First-principles data

At the scalar-relativistic r2SCAN level, an isolated pair of neutral Na and Rh atoms (lowest electronic state found, relative to the separate atoms) (remark: not checked against measurements) shows an interaction energy at a separation of 0.5 Å of 968.4 eV, an interaction energy at a separation of 0.6 Å of 538.9 eV, an interaction energy at a separation of 0.7 Å of 320.1 eV, an interaction energy at a separation of 0.8 Å of 199.9 eV, an interaction energy at a separation of 0.9 Å of 127.5 eV and an interaction energy at a separation of 1 Å of 81.23 eV.
At the transition-state theory on PBEsol level, a single Ir adatom at an A step (with a square microfacet) of Ru(0001) (remark: the same calculation in r2SCAN+rVV10 missed its lab check on barriers; the prefactor is assumed, and may be tenfold off) shows a push-out rate per path for descending the step at 25 °C of 700 s⁻¹, a push-out rate per path for descending the step at 100 °C of 59000 s⁻¹, a push-out rate per path for descending the step at 250 °C of 9.4e+06 s⁻¹ and a push-out rate per path for descending the step at 400 °C of 1.6e+08 s⁻¹.
At the PBE0-D3(BJ)//ωB97X-D3(BJ) level, the gas-phase dissociative ionization e⁻ + EtOH → CH3CHOH⁺ + H + 2 e⁻ (parent molecule: ethanol) shows a thermodynamic threshold energy at 0 K of 10.57 eV.
According to r2SCAN-D4/SMD//B3LYP-D4, Si–O bond cleavage in Si(OH)3-OSn(OH)3 (tin silicate cluster model) by HF in aqueous solution (3 further explicit waters, etchant at 1 mol/L, associative path) (remark: this method missed its lab check; includes the metal's uptake of water; the metal may hold too few waters; forms with a further bridge, which can be much lower, were left out) has a complexation free energy at 25 °C (reactant complex minus separated reactants) of -53.7 kJ/mol, a Gibbs free energy of the first transition state (Si-F bond formation) relative to the separated reactants at 25 °C of 8.5 kJ/mol, a free energy of the adduct intermediate relative to the isolated reactants at 25 °C of -43.5 kJ/mol, a ΔG(isolated reactants → transition state 2) for cleavage of the Si–O bond at 25 °C of -27.5 kJ/mol and a Gibbs energy ΔG of the post-reactive complex relative to the reactants at infinite separation (25 °C) of -46.5 kJ/mol.
At the r2SCAN+rVV10 level, the band of the twist of SiH2 bonded to two Si (mixed with the motion of the slab's own bonds; one mode per cell) at the reacting site after the step SiH2(g) → SiH2* (at the two atoms of one dimer (bare Si and bare Si)) on clean Si(001)-2×1 (2.4 nm² cell) (remark: not checked against measurements; this method's intensities are noisy on Si and Ge, and weak ones by twofold or more; the product may have lower forms) shows an IR band intensity per simulation cell (electric field along the surface normal) of 0.0 km/mol.
At the r2SCAN level, La- and P-codoped o-Hf0.5Zr0.5O2 (Pca2₁), La at 6.25% and P at 6.25% of the cation sublattice (stress-free, one quasi-random Hf14Zr14La2P2O64 cell) (remark: the polar phase is strongly distorted; a more distorted form of the stress-free polar phase is lower; linear only in small fields) shows a ⟨ε^S⟩, static relative permittivity of 35.7, a static dielectric tensor component ε11 at fixed strain, with 1 along the long axis a of 21.6, a static relative permittivity εr along the b axis at constant strain of 32.6 and a static dielectric constant along the polar c axis at fixed strain of 52.9.
According to PBE0-D3(BJ)//ωB97X-D3(BJ), the reactant complex of the gas-phase protolysis Ni(acac)2 + HCl → Ni(acac)Cl + Hacac (triplet; Hacac: acetylacetone (enol), acac: acetylacetonate) (remark: not checked against measurements; a ground state's spin is unsure) has a ΔH(298 K) relative to separated reactants of -36.5 kJ/mol.
At the RPBE level, pseudomorphic Pt/Ta(100) (remark: the same calculation in r2SCAN+rVV10 missed its lab check on wetting) shows a ΔE per atom for adding monolayer 1 from unstrained bulk metal (< 0 for wetting) of -1.82 eV, an energy cost per atom of growing monolayer 2 from strain-free bulk metal of -0.15 eV, an energy cost per atom of growing monolayer 3 from strain-free bulk metal of 0.33 eV, a first-monolayer wetting energy per unit area relative to the bulk metal (negative = wetting) of -2.61 J/m², a mean adatom binding energy in the first ML, gas-phase atom reference (positive = bound) of 6.64 eV and a subsurface burial energy of the first monolayer, per atom (negative if burial is favored) of 1.23 eV.
According to DLPNO-CCSD(T)/CBS//B3LYP-D4 plus ωB97M-V/SMD solvation, the process SiH2F2 + H2O2 → H2O + SiHF2(OH) in the aqueous phase (undissociated molecules at 1 mol/L in pure water, no explicit solvent) (remark: checked against only a few measurements) has a Gibbs free energy change for the reaction at 25 °C of -465.8 kJ/mol.
According to PBE0-D3(BJ)//ωB97X-D3(BJ), the gas-phase dissociative electron attachment e⁻ + Si(nPr)(OMe) → Si(OMe) + nPr⁻ (remark: not checked against measurements) has a thermodynamic threshold energy at 0 K of 3.04 eV.
At the ωB97X-D3(BJ) level, gaseous GeFCl⁻ (doublet, anion of: chlorofluorogermylene) shows a zero-point energy of 0.063 eV.
According to HSE06 on r2SCAN geometries, a Ga atom (bonded to 4 O; 2.94 Å from the defect) at an O vacancy holding one H (charge +1; as H on metal; the missing O was bonded to 1 Ga and 2 Zn; nearest metals Ga at 1.5 Å, Zn at 2.0 Å, Zn at 2.6 Å, Ga at 2.9 Å and Ga at 2.9 Å) in a-InGaZnO4 model prepared by cooling at 3 K/ps (remark: such values missed their lab check; a learned potential made the glass; includes a lasting rearrangement of the glass) has a nuclear quadrupole coupling constant C_Q of ⁷¹Ga of 20.7 MHz.
At the harmonic transition-state theory on optB88-vdW//rev-vdW-DF2 level, the dissociation of adsorbed AlH(CH3)Cl into adsorbed Al(CH3)Cl and H on the Al/Ni-terminated NiAl(110) surface (remark: the same calculation in rev-vdW-DF2 missed its lab check on barriers) shows a log10 of the forward rate constant in s⁻¹ at 200 °C of 12.5, a log10 of the forward rate constant in s⁻¹ at 300 °C of 12.6, a log10 of the forward rate constant in s⁻¹ at 400 °C of 12.7, a log10(k_rev/s⁻¹) at 300 °C, per site at unit coverages of 11.7 and a log10 of the reactive sticking probability at 300 °C of 0.0.
At the r2SCAN level, a Ga atom (bonded to 5 O at 1.85 to 2.04 Å) (the lower in coupling of 2 such) in amorphous phase of In-Ga-Zn-O with 2:2:1 cation stoichiometry (defect-free, quenched sample 6) (remark: such values missed their lab check; a learned potential made the glass) shows a nuclear quadrupole coupling constant C_Q of ⁷¹Ga of -20.3 MHz and an asymmetry parameter of the nuclear quadrupole interaction of 0.34.
According to HSE06, a Pb_Mg center in MgO (in its lowest form at each charge) (remark: not checked against measurements) has a V_rel (q = 0) of 20.3 Å³, a formation energy sensitivity to equibiaxial tensile strain in the (001) plane for the defect with charge 0, ∂E_form/∂ε of -288 meV/% and a slope of defect formation energy vs. axial tensile strain, uniaxial stress in the [110] direction, q = 0 of -137 meV/%.
At the B3LYP-D4/C-PCM with no outer waters level, [VOCl2(OH)2]2- (solvent: water) (trigonal bipyramidal, doublet) shows an O–H bond length of the H with the most positive partial charge of 0.970 Å, a ZPE of 82.5 kJ/mol and a V coordination number of 5.